DFT results

Crystal	Space group	Method	Result
InAl$_2$PAs$_2$	P3m1	GGA-PBEsol	volume 23.7 Å³ per atom
YCuOS	P4/nmm	HSE	calculated smallest direct gap 2.922 eV
CdZn$_4$S$_4$Se	R3m	HSE	calculated smallest direct gap 1.805 eV
GeSbTe3	R3m	LDA	lowest optical phonon at the zone centre (negative if imaginary) 49.62 cm⁻¹